monoclinic ordered Ge0.5Si0.5O2 in C2, monoclinic, +1.5% biaxial strain in the (001) plane, other dimensions held
functional: PET-MAD-S 1.6 (machine-learned potential)
energy difference ΔE with respect to the unstrained lattice: 1.573 meV/atom
average in-plane stress (tensile positive): 1.082 GPa